Calculated properties

- Rb2KTcO4 [I-4]: MACE-MPA-0 (machine-learned potential) (remark: without LO-TO splitting) highest phonon wavenumber at q = 0 (without LO–TO splitting) 716 cm-1
- ClScSe [F-43m]: SevenNet-0+D3(BJ) (machine-learned potential) (remark: without LO-TO splitting) highest phonon wavenumber at q = 0 (without LO–TO splitting) 191 cm-1
- WC-type BRu, +3.6% (11-20) biaxial strain: PET-OMAD-S (machine-learned potential) (remark: without LO-TO splitting) highest phonon wavenumber at q = 0 (without LO–TO splitting) 496 cm-1
- moncheite (PtTe<sub>2</sub>), uniaxially strained by +1% along [11-20], zero transverse strain: HSE06 (remark: without LO-TO splitting) highest phonon wavenumber at q = 0 (without LO–TO splitting) 175 cm-1